NbW3S4Te4 (space group Pm), Cl atom occupying a S lattice site (Cl_S) (site 2 of 4), 1 in 8 | DFT (LDA) | DOS within ~0.4 eV of EF: 0.338 states/eV per atom
MgSc2Si2 (space group P4/mbm), Y atom occupying a Sc lattice site (Y_Sc), 1 in 12 | DFT-r2SCAN | DOS within ~0.4 eV of EF: 0.350 states/eV per atom
ordered Hf0.25Zr0.5Ti0.25S2 (space group P-3m1), O atom occupying a S lattice site (O_S) (site 1 of 4), 1 in 24 | r2SCAN+D3(BJ) | lattice parameter along the a axis: 3.582 Å | unit-cell parameter c: 23.24 Å | average distance from the impurity site to the 3 nearest atoms: 2.096 Å | ΔV_atom/V_atom: -1.005 %
Ti2FePt2CuAl2 (space group P-4m2) | DFT-PBEsol | DOS within ~0.4 eV of EF: 0.527 states/eV per atom | near-EF spin polarization: 20.44 % | maximum local spin moment: 1.526 Bohr magnetons
La2Ni2O5 (space group C2/c), In substituting for Ni (6-fold site), 1 in 8 | DFT-PBEsol (remark: doubtful: the moment doesn't fit the electron count, so bands are partly filled on this k-mesh) | DOS within ~0.4 eV of EF: 0.197 states/eV per atom | near-EF spin polarization: -46.61 % | total spin magnetic moment of the cell: 3.577 Bohr magnetons | maximum local spin moment: 1.147 Bohr magnetons
Fe4CoPt3 (space group I4/mmm), (100) surface plane, 7.5 Å film | DFT-PBEsol | net magnetization: 1.81 μB per atom
WCo3, (100)-cut slab, about 8 Å thick ({0001} on the underlying hexagonal axes) | HISS | DOS within ~0.2 eV of EF: 0.220 states/eV per atom | near-EF spin polarization: 22.74 % | maximum local spin moment: 1.891 Bohr magnetons
MgHfTiO5 (space group Cmc21) | WC (remark: doubtful: it includes the strain energy of another functional's geometry) | ΔHf: -3.30 eV per atom
Cd2Zn5S7 (space group R3m), neutral Cd-site vacancy (V_Cd) (site 1 of 2), 42-atom cell, from the pure elements | r2SCAN+D4 (remark: doubtful: it includes the strain energy of another functional's geometry) | energy of formation: 4.11 eV
ordered Hf2.5Zr0.5C2N (space group C2/m) | DFT-r2SCAN | DOS within ~0.4 eV of EF: 0.154 states/eV per atom | ΔH_mix relative to Zr3C2N (P-3m1) and Hf3C2N (P-3m1): 4.100 meV atom⁻¹
L21 HfNi2Ga, (110) surface plane, 4.2 Å film | SevenNet-l3i5 (machine-learned potential) | γ_surf: 1.29 J m-2
YSc4In3N8 (space group Cm), C substituting for N (site 7 of 8), 1 in 16 | DD-RSH-CAM | computed largest gap near EF: 1.165 eV | computed ε(lowest unoccupied) − ε(highest occupied): 0.676 eV | total spin magnetic moment of the cell: 1 Bohr magnetons | maximum local spin moment: 0.489 Bohr magnetons
β-ZrSi (space group Cmcm), Au atom occupying a Si lattice site (Au_Si), 1 in 12 | DFT (LDA) | DOS within ~0.4 eV of EF: 0.418 states/eV per atom
Sr3RuSb2O6 (space group P-3m1) | DFT-r2SCAN | atomic volume: 15.4 Å^3/atom
MoSi (space group P4/nmm), neutral Mo-site vacancy (V_Mo), 32-atom cell, Mo-rich | PET-MAD-S 1.6 (machine-learned potential) | energy of formation: 2.90 eV
BaZnO2 (space group Pnma) | DFT-HSE06 | lattice parameter along the a axis: 6.061 Å | b: 3.471 Å | unit-cell parameter c: 12.48 Å | D_calc: 5.935 g cm⁻³ | ⟨dNN⟩: 2.108 Å | closest atom–atom distance: 1.883 Å
Li2O (space group P42/mnm), (001) surface, 4.6 Å film | r2SCAN+D4 | EA: 1.77 eV
Ni2ZrGe2 (space group P4/nmm), (100) surface, 5.7 Å film | DFT-r2SCAN | γ_surf: 1.63 J m-2
PbCdSn2Te4 (space group C2/m), (010) surface plane, 4.4 Å film | r2SCAN+rVV10 | computed band-gap energy: 1.16 eV
Ti2Pt2Pd (space group P4/mbm), Ir atom occupying a Pt lattice site (Ir_Pt), 1 in 12 | DFT (LDA) (remark: doubtful: it includes the strain energy of another functional's geometry) | substitutional energy: 0.20 eV
Ir5Rh4 (space group I4/mmm), (100) surface, 8.1 Å film | HISS (remark: doubtful: it includes the strain energy of another functional's geometry) | γ_surf: 2.91 J m-2
In3BiSe (space group P21/m), (100) surface plane, 19.5 Å film | DFT-HSE06 (remark: doubtful: it includes the strain energy of another functional's geometry) | γ_surf: 0.43 J m-2
CaMnP2O7 (space group P-1), N substituting for O (site 7 of 7), 1 in 28 | DFT-PBEsol | lattice parameter along the a axis: 6.604 Å | b: 6.529 Å | unit-cell parameter c: 6.559 Å | average distance from the dopant site to its nearest neighbor: 1.589 Å | ΔV_atom/V_atom: -0.899 %
BaBiS2F (space group P4/nmm), (100) surface plane, 8.4 Å film | DFT-HSE06 | computed smallest valence-to-conduction band gap at the same k-point: 1.801 eV
Nb4AlSnC2 (space group P-6m2) | DFT-r2SCAN | DOS within ~0.4 eV of EF: 0.440 states/eV per atom
Ca2Ti2SnO8 (space group C2/m), (110) surface plane, 15.8 Å film | DFT-r2SCAN | ionization potential: 6.39 eV
LiSc2NbO6 (space group R3), Mo atom occupying a Nb lattice site (Mo_Nb), 1 in 4 | PBEsol+U | total spin magnetic moment of the cell: 1 Bohr magnetons
ordered Hf0.2Ti0.8S0.8Se1.2 (space group P3m1), Sb atom occupying a Ti lattice site (Sb_Ti) (site 2 of 4), 6.25% Sb | WC | DOS within ~0.4 eV of EF: 0.344 states/eV per atom
Ta2Mo (space group P-3m1) | DFT-r2SCAN | ΔHf: -0.11 eV per atom
chalcopyrite CuGaSe2 (space group I-42d), (110) surface plane, 7.9 Å film | rSCAN | EA: 3.99 eV; vs measured: CuGaSe2 (I-42d): electron affinity = 4 eV
Cu8Sn (space group I4/mmm), neutral Cu vacancy (next to 10 Cu and 2 Sn), 27-atom cell, Cu-rich | DFT-r2SCAN | energy of formation: 0.63 eV
NaHSe (space group Ama2), neutral Na vacancy, 24-atom cell, from the pure elements | DFT (LDA) (remark: doubtful: it includes the strain energy of another functional's geometry) | energy of formation: 3.53 eV